| Formula | Symmetry | Case | Theory | Remark | Result |
|---|---|---|---|---|---|
| rutile TiO2 with 1 Al for Ti and 1 interstitial H in 8 formula units | - | lowest arrangement found, (001) film at 0% biaxial strain, space group P1, the ideal rutile cell's axes a ≤ b | PBEsol on r²SCAN+rVV10 geometries | this method missed its lab check | high-frequency dielectric constant along a 6.41; relative permittivity at optical frequencies for E ∥ b 6.50; optical permittivity ε∞ along c 7.49 |
| isolated neutral Mg–As diatomic system | - | vs. Ecm, classical scattering on the repulsive part of V(r), lowest state found | scalar-relativistic LDA | not checked against measurements | momentum-transfer cross section at 100 eV 3.04 Å²; momentum-transfer cross section at 300 eV 1.77 Å²; momentum-transfer cross section at 1000 eV 0.880 Å²; momentum-transfer cross section at 3000 eV 0.402 Å² |
| low-density a-InGaZnO4 (ρ = 4.75 g/cm³) | - | O atom (bonded to 1 In, 1 Ga and 1 Zn; 3.42 Å from the defect) at an O vacancy (charge +2; the missing O was bonded to 1 Ga and 2 Zn; nearest metals Ga at 2.5 Å, Zn at 2.8 Å, Zn at 2.9 Å, In at 3.0 Å and Ga at 3.7 Å) | LAK on r²SCAN geometries | such values missed their lab check; a learned potential made the glass | ¹⁷O C_Q 4.39 MHz |
| HNMe2 adsorbed on fluorinated bixbyite In2O3(111), with 3.4 bridging F per nm² | - | coverage 0.56 per nm², intact | r²SCAN+rVV10 | - | surface distortion energy 0.21 eV; distortion energy of the adsorbate, E_dist,ads 0.03 eV; adsorbate-surface interaction energy E_int at the adsorbed geometry -1.84 eV; change in nonlocal dispersion energy on adsorption -0.32 eV |
| MoCl5 on β-Si3N4(0001) with surface coverages of 6.0 OH/nm² and 6.0 NH/nm² | - | undissociated, 0.67 molecules/nm² | r²SCAN+rVV10 | the surface is metastable, as it has a lower form; a bond of the surface opens | shortest Mo-O bond length between adsorbate and surface 1.91 Å; smallest H-acceptor separation among surface-donated O-H···Cl hydrogen bonds 2.03 Å; largest change in Mo-Cl bond length on adsorption 0.246 Å |
| gas-phase dissociative ionization e⁻ + HfCpMe2 → HfMe2⁺ + Cp + 2 e⁻ | - | - | r²SCAN-D4//ωB97X-D3(BJ) | not checked against measurements | thermodynamic threshold (T = 0 K) 10.65 eV |
| aq. reaction producing BF3 + Si(OH)4 from HF + Si(OH)3(OBF2) | - | purely implicit solvation in pure water, undissociated molecules at 1 M | ωB97M-V/C-PCM//B3LYP-D4 | ωB97M-V favors borates' fluorination far too much, to judge by measurements | G(products) − G(reactants) at 25 °C -6.5 kJ mol⁻¹ |
| θ-TaN | P-6m2 | Zr on Ta's site | DFT (PBEsol) | not checked against measurements | defect relaxation volume 2.8 Å3; formation energy sensitivity to equibiaxial tensile strain in the (001) plane, ∂E_form/∂ε -113 meV/%; strain derivative of the defect formation energy under uniaxial tension along [100] -40 meV/% |
| a-InGaZnO (In:Ga:Zn = 2:3:1) | - | O atom (bonded to 1 In, 1 Ga and 1 Zn; 3.93 Å from the defect) at an O vacancy holding two H (charge +2; as one H on metal and a hydroxyl; the missing O was bonded to 1 In and 2 Ga; nearest metals Ga at 2.0 Å, In at 2.0 Å, Ga at 2.5 Å, Zn at 3.5 Å and Ga at 3.5 Å) | r2SCAN meta-GGA | not checked against measurements; a learned potential made the glass; without the cell's charged background, about 0.2 eV higher per unit of positive charge; with the core hole its sign may differ | initial-state chemical shift of the O 1s binding energy from its mean in the defect-free film -0.05 eV; ΔEB(O 1s, initial state) with respect to the same site in the defect-free cell 0.22 eV |
| alpha-Ti | P63/mmc | W migration by the vacancy mechanism, path: the lowest for long-range travel within one plane, on Ti's site, paired with a vacancy of Ti | DFT (PBEsol) | a rival form or path lies close; this method missed its lab check | lowest principal value of the elastic dipole difference, saddle point minus orientation-averaged ground state (positive = expansive) -5.9 eV; ΔP2 (ΔP1 ≤ ΔP2 ≤ ΔP3), principal values of the saddle-point elastic dipole minus the orientation-averaged ground-state dipole, positive = expansive -3.3 eV; largest principal value of the saddle-point elastic dipole tensor relative to the orientationally averaged ground-state dipole tensor (positive for lattice expansion) 4.8 eV |
| a single Ni adatom on monolayer WSe2 | - | unreacted with the surface | HSE06+D3(BJ)//r²SCAN+rVV10 | the same calculation in r2SCAN+rVV10 missed its lab check | adsorption energy relative to the isolated gas-phase atom (positive = exothermic) 1.92 eV |
| La3Ga | Pm-3m | r2SCAN structure | r2SCAN meta-GGA | the lattice has imaginary phonons at 295 K in one or more functionals | average Fermi velocity 4.04 ×10⁵ m/s |
| non-crystalline Ru65B35 | - | generated by melt quenching | LDA on PBEsol geometries | a learned potential made the glass | D(EF) 0.74 states/(eV atom) |
| ZnO (wurtzite), Al content 12.5% of cation sites, compensating cation vacancies 6.25% of cation sites | - | fully relaxed, single Zn39Al6O48 SQS | r²SCAN+rVV10 | - | average Born effective charge of Zn perpendicular to the c axis 2.05 e; mean BEC of Zn along c 2.09 e; average Born effective charge of Al perpendicular to the c axis 2.65 e; mean BEC of Al along c 2.78 e; average Born effective charge of O perpendicular to the c axis -2.00 e; mean BEC of O along c -2.05 e |
| CNH* → CN* + H* on the Si-terminated tetragonal WSi2(112) surface | - | - | harmonic transition-state theory on RPBE//rev-vdW-DF2 | the surface itself rearranges | base-10 logarithm of the forward reaction rate constant in s⁻¹ at 200 °C 7.5; base-10 logarithm of the forward reaction rate constant in s⁻¹ at 300 °C 8.7; base-10 logarithm of the forward reaction rate constant in s⁻¹ at 400 °C 9.6 |
| tetragonal Al3Ru2 | I4/mmm, no. 139 | random distribution of ruthenium vacancies, Ru-site fraction 15%, overall site fraction 6.0/100 | r²SCAN on PBEsol geometries | - | approximate percentage of the projected density of states at EF on Al atoms 12 %; approximate percentage of the projected density of states at EF on Ru atoms 88 % |
| an isolated pair of neutral Ni and Kr atoms | - | lowest electronic state found, head-on collision, by centre-of-mass energy | scalar-relativistic r²SCAN | not checked against measurements | r_min at 1000 eV 0.582 Å; r_min at 3000 eV 0.4041 Å |
| magnesium and silicon co-doped AlN, rocksalt phase, at 4.17% and 4.17% of the cation sites, respectively | - | fully relaxed, single Al44Mg2Si2N48 SQS | r²SCAN+rVV10 | - | average Bader charge of Al 2.54 e; average Bader charge of Si 3.15 e; average Bader charge of Mg 1.71 e; average Bader charge of N -2.54 e |
| gas-phase fragmentation of FeOCl⁺ to O⁺ and neutral FeCl | - | - | ωB97M-V//ωB97X-D3(BJ) | not checked against measurements; the double hybrid and the other functionals disagree; a ground state's spin is unsure | fragmentation energy at 0 K 7.72 eV |
| decomposition of surface-bound AlCl2 to surface-bound AlCl and chlorine adatom on Rh(211) | - | - | harmonic transition-state theory on optB88-vdW//rev-vdW-DF2 | the same calculation in rev-vdW-DF2 missed its lab check on barriers | base-10 logarithm of the forward reaction rate constant in s⁻¹ at 200 °C 12.3; base-10 logarithm of the forward reaction rate constant in s⁻¹ at 300 °C 12.3; base-10 logarithm of the forward reaction rate constant in s⁻¹ at 400 °C 12.3; log10 kb (s⁻¹ per site, unit coverages) at 300 °C 8.4 |
| amorphous SiO2 with a surface OH density of 4.1 nm⁻² | - | I atom (bonded to Ti; accepting an H bond from O; one of 2 alike) of intact adsorbed TiI4, adsorbed at a surface density of 0.69 × 10¹⁴ per cm² | r²SCAN on r²SCAN+rVV10 geometries | one small patch, and a learned potential made the glass; the surface is metastable, as it has a lower form | Q_Bader of I (ground state) -0.46 e; atoms-in-molecules (AIM) charge on I with the core vacancy present and its charge counted 0.11 e; adsorbate Bader electron gain in the core-hole state (overstates charge transfer) 0.11; initial-state ΔBE(I 3d5/2) range across like atoms (max − min) 0.08 eV |
| a-Al2O3 on a-InGaZn4O7 | - | Zn atom (bonded to 1 H at 1.69 Å and 3 O at 1.92 to 1.98 Å; bonded to the added H; 1.4 Å into the amorphous InGaZn4O7 from the interface) at an O vacancy with added 2 H (charge +2; 1.4 Å into the amorphous Al2O3 from the interface) in a stack | PBEsol ΔSCF on HSE06 geometries | atoms' shifts narrowly missed their lab check; one small model of the interface; includes a wider rearrangement of the stack | Zn 2p core-level shift relative to the same atom in the defect-free structure 0.47 eV; initial-state component of the Zn 2p CLS vs. the same atom in the defect-free cell 0.80 eV; final-state contribution to the Zn 2p core-level shift relative to the same atom without the defect -0.33 eV |
| phosphosilicate glass with one P to eight Si (modelled as Si32P4O74) | - | reaction Si-O + NH3 → Si-NH2 + H-O of one molecule with one Si-O bond, at one 1.63 Å bond picked for a low transition state and for a low product, with the attacked Si bonded to 4 O, and the leaving O to 1 P and 1 Si at an angle of 155° to the bond | r²SCAN on r²SCAN+rVV10 geometries | not checked against measurements; the glass is a bond-switching model | insertion energy of the intact molecule from the gas phase to a site beside the bond in the empty glass -0.49 eV |
| In-Zn-O in the amorphous phase (In:Zn at. ratio 1:5) | - | O atom (bonded to 4 Zn; 3.41 Å from the defect) at an O vacancy holding two H (charge +2; as one H on metal and a hydroxyl; the missing O was bonded to 3 In; nearest metals In at 2.1 Å, In at 2.2 Å, In at 2.9 Å, Zn at 3.5 Å and In at 3.6 Å) | r2SCAN meta-GGA | not checked against measurements; a learned potential made the glass; without the cell's charged background, about 0.2 eV higher per unit of positive charge; with the core hole its sign may differ | initial-state chemical shift of the O 1s binding energy from its mean in the defect-free film 0.25 eV; ΔEB(O 1s, initial state) with respect to the same site in the defect-free cell 0.09 eV |